With AM05, we obtain for SrNiP [P-6m2] a formation energy of -0.85 eV per atom.
Calculations on YAgCu [I4mm] with GGA-PBEsol yield a volume of 18.8 Å³ per atom.
With HSE, we obtain for Cd4Pt2InAl [P-6m2] (on the lattice of Mg4Pt2InAl) a calculated band gap of 0.00 eV.
With GGA-PBEsol, we obtain for HgPbSe2 [P-4m2] a volume of 33.8 Å³ per atom.
Calculations on Al4NP2As [Amm2] with r²SCAN yield a formation energy of -0.67 eV per atom.
Calculations on ordered LaNiAs0.5Sb0.25P0.25 [Imm2] with MACE-MPA-0 (machine-learned potential) yield an elastic Debye temperature of 288.0 K.
With GGA-PBEsol, we obtain for ordered Mg0.25Cd0.75O [P-4m2] a volume of 15.1 Å³ per atom.
Calculations on NaCaTeI [R3m] with PET-OMAD-S (machine-learned potential) (remark: without LO-TO splitting) yield a highest zone-center phonon frequency of 195 cm⁻¹.